First-principles data

Within GGA-PBEsol, reidite (ZrSiO4) is found to have a density of 5.181 g/cm^3, a ⟨dNN⟩ of 1.740 angstrom, an a of 4.739 angstrom, a c-axis length of 10.46 angstrom and a mean distance d_avg of the 4 nearest atoms from the Si site of 1.660 angstrom. In experiments on ZrSiO4 (I41/a), the density is 5.19 g/cm³ (scheelite type) and a = 4.73, c = 10.48 Å (scheelite type).
rock-salt BaSe [#225] (+1.5% biaxial strain parallel to (001)) was studied in GGA-PBEsol, where its density equals 4.918 g/cm^3, its ⟨dNN⟩ equals 3.276 angstrom, its shortest Se–X distance (X in the first shell) equals 3.276 angstrom, its longest Se–X distance (X = first-shell neighbor) equals 3.339 angstrom and its perpendicular strain ε⊥ along the (001) normal equals -0.411 %. Experimentally, unstrained BaSe (B1, Fm-3m) has a density of 5.02 g/cm³.
Within r2SCAN meta-GGA, PdO [#225] is found to have a density of 8.973 g/cm^3, a ⟨dNN⟩ of 2.246 angstrom, an a of 4.492 angstrom and a shortest Pd nearest-neighbor distance of 2.246 angstrom. As measured, PdO (P42/mmc) has a density of 8.2 g/cm³.
P4As [#139] was studied in GGA-PBE, where its density equals 3.691 g/cm^3, its ⟨dNN⟩ equals 2.314 angstrom, its a equals 3.469 angstrom, its c-axis length equals 14.87 angstrom and its average distance from the P site to its first coordination shell equals 2.954 angstrom.
B2 RuAl [Pm-3m] (-4.5% uniaxial strain along [001]) was studied in GGA-PBEsol, where its density equals 8.197 g/cm^3, its ⟨dNN⟩ equals 2.566 angstrom, its shortest Ru–X distance (X in the first shell) equals 2.566 angstrom, its longest Ru–X distance (X = first-shell neighbor) equals 2.566 angstrom and its mean lateral strain ε_lat equals 1.509 %. In the lab, unstrained RuAl (B2, Pm-3m) shows a density of 7.95 g/cm³.
Within r2SCAN meta-GGA, LaCu2Ge2 [#139] is found to have a density of 7.559 g/cm^3, a ⟨dNN⟩ of 2.617 angstrom, an a of 4.216 angstrom, a c-axis length of 10.17 angstrom and a mean distance d_avg of the 4 nearest atoms from the Cu site of 2.461 angstrom. In the lab, LaCu2Ge2 (I4/mmm) shows a = 4.265, c = 10.17 Å (CeAl2Ga2 type).
SnSe2 [#205] was studied in PBE+D3(BJ), where its density equals 6.130 g/cm^3, its ⟨dNN⟩ equals 2.744 angstrom, its a equals 6.692 angstrom and its shortest Sn nearest-neighbor distance equals 2.744 angstrom. Experiment gives SnSe2 (trigonal, P-3m1) a density of 6.01 g/cm³.
Within GGA-PBEsol, Ge2SSe [#166] is found to have a density of 5.255 g/cm^3, a ⟨dNN⟩ of 2.706 angstrom, an a of 3.857 angstrom, a c-axis length of 18.86 angstrom and a mean distance d_avg of the 6 nearest atoms from the Ge site of 2.726 angstrom.
Within PBE+D3(BJ), InGaTe2 [P63mc] is found to have a density of 5.603 g/cm^3, a ⟨dNN⟩ of 2.695 angstrom, an a of 4.187 angstrom, a c-axis length of 17.17 angstrom and a mean distance d_avg of the 3 nearest atoms from the Te site of 2.773 angstrom.
Within GGA-PBE, CoFeNi2 [#99] is found to have a density of 8.677 g/cm^3, a ⟨dNN⟩ of 2.477 angstrom, an a of 2.489 angstrom, a c-axis length of 7.172 angstrom and a mean distance d_avg of the 12 nearest atoms from the Co site of 2.505 angstrom.
Ba3Cu3SiGe2 [#155] was studied in GGA-PBE, where its density equals 5.482 g/cm^3, its ⟨dNN⟩ equals 2.776 angstrom, its a equals 7.373 angstrom, its c-axis length equals 14.97 angstrom and its mean distance d_avg of the 3 nearest atoms from the Cu site equals 2.458 angstrom.
Within GGA-PBEsol, BiPTa2O4Te4 [Cm] is found to have a density of 7.190 g/cm^3, a ⟨dNN⟩ of 2.211 angstrom, an a of 11.60 angstrom, a lattice constant b of 7.133 angstrom, a c-axis length of 7.427 angstrom and a β (conventional cell) of 117.9 degrees.
Within GGA-PBE, Ga2GeSiO7 [#8] is found to have a density of 4.634 g/cm^3, a ⟨dNN⟩ of 1.729 angstrom, an a of 6.584 angstrom, a lattice constant b of 8.118 angstrom, a c-axis length of 4.996 angstrom and a β (conventional cell) of 109.1 degrees.
NaCl-type RbBr (-1.5% biaxial strain parallel to (110)) was studied in GGA-PBE, where its density equals 3.235 g/cm^3, its ⟨dNN⟩ equals 3.457 angstrom, its shortest Br–X distance (X in the first shell) equals 3.457 angstrom, its longest Br–X distance (X = first-shell neighbor) equals 3.505 angstrom and its perpendicular strain ε⊥ along the (110) normal equals 1.218 %. When unstrained RbBr (face-centred cubic, Fm-3m) is measured, the density is 3.35 g/cm³.
BN [P-6m2] was studied in rev-vdW-DF2, where its density equals 2.331 g/cm^3, its ⟨dNN⟩ equals 1.449 angstrom, its a equals 2.511 angstrom, its c-axis length equals 6.477 angstrom and its shortest B nearest-neighbor distance equals 1.449 angstrom. When it is measured, a = 2.504, c = 6.661 Å (α, hexagonal). When BN (zincblende, F-43m) is measured, the density is 3.49 g/cm³ (ceramic, sintered compact).
SnC [#186] was studied in GGA-PBE, where its density equals 6.614 g/cm^3, its ⟨dNN⟩ equals 2.200 angstrom, its a equals 3.593 angstrom, its c-axis length equals 17.61 angstrom and its mean distance d_avg of the 4 nearest atoms from the Sn site equals 2.201 angstrom.
Within GGA-PBE, Mg2ZrGeO6 [#146] is found to have a density of 4.702 g/cm^3, a ⟨dNN⟩ of 1.979 angstrom, an a of 5.200 angstrom, a c-axis length of 13.95 angstrom and a mean distance d_avg of the 6 nearest atoms from the Zr site of 2.118 angstrom.
Mg8Se2Te3S3 [#6] was studied in GGA-PBE, where its density equals 3.092 g/cm^3, its ⟨dNN⟩ equals 2.569 angstrom, its a equals 7.416 angstrom, its lattice constant b equals 4.300 angstrom, its c-axis length equals 14.24 angstrom and its β (conventional cell) equals 100.5 degrees.
YSc4GaN6 [#8] was studied in r2SCAN meta-GGA, where its density equals 4.953 g/cm^3, its ⟨dNN⟩ equals 2.188 angstrom, its a equals 10.22 angstrom, its lattice constant b equals 4.559 angstrom, its c-axis length equals 6.441 angstrom and its β (conventional cell) equals 109.2 degrees.
Within GGA-PBE, HfMoN2 [#187] is found to have a density of 9.871 g/cm^3, a ⟨dNN⟩ of 2.099 angstrom, an a of 3.636 angstrom, a c-axis length of 4.444 angstrom and a mean distance d_avg of the 4 nearest atoms from the Hf site of 2.130 angstrom.
Within DFT-LDA, La2RuAlO6 [#225] is found to have a density of 7.505 g/cm^3, a ⟨dNN⟩ of 2.027 angstrom, an a of 7.630 angstrom and a mean distance d_avg of the 6 nearest atoms from the Ru site of 1.971 angstrom.
wurtzite MgSe was studied in GGA-PBEsol, where its density equals 3.279 g/cm^3, its ⟨dNN⟩ equals 2.569 angstrom, its a equals 4.220 angstrom, its c-axis length equals 6.784 angstrom and its mean distance d_avg of the 4 nearest atoms from the Mg site equals 2.571 angstrom. Experimentally, MgSe (P63mc) has a = 4.145, c = 6.723 Å (hexagonal). Experimentally, MgSe (rock salt, Fm-3m) has a density of 4.21 g/cm³.
FeF2 [#136] was studied in GGA-PBEsol, where its density equals 4.487 g/cm^3, its ⟨dNN⟩ equals 2.001 angstrom, its c-axis length equals 2.771 angstrom and its mean distance d_avg of the 6 nearest atoms from the Fe site equals 2.048 angstrom. When it is measured, the density is 4.28 g/cm³ (rutile) and a = 4.7, c = 3.3 Å (rutile).
Mn6CuAl [#123] was studied in GGA-PBEsol (remark: doubtful), where its density equals 7.666 g/cm^3, its ⟨dNN⟩ equals 2.500 angstrom, its a equals 3.595 angstrom, its c-axis length equals 7.042 angstrom and its mean distance d_avg of the 12 nearest atoms from the Mn site equals 2.525 angstrom.